Computed values

| Crystal | Functional | Result |
|---|---|---|
| Si hopping along O-Si⁴⁺-O at a Si(001)/SiO2 interface, model B (around 1: Si-O-Si 123° and 150°) at -0.1% strain | HSE06 | formation energy with respect to the atom in crystalline silicon 4.01 eV; ΔE of the hop -1.20 eV; migration energy barrier 0.12 eV |
| C migration along the Si⁰-Si³⁺-O path at the Si(110)/SiO2 interface (model H, entry 17, Si-Si bond length 2.34 Å, Si-O-Si angle 129°) | HSE06 | formation energy with respect to the atom in crystalline silicon 1.88 eV; ΔE of the hop 2.01 eV; migration energy barrier 2.46 eV |
| As migration along O–Si⁴⁺–O at the Si(111)/SiO2 interface (model A, site 8, Si–O–Si angles 131° and 117°) | HSE06 (VASP, on relaxed structures, repeats: 2x1x1) | formation energy with respect to the atom in crystalline silicon 3.78 eV |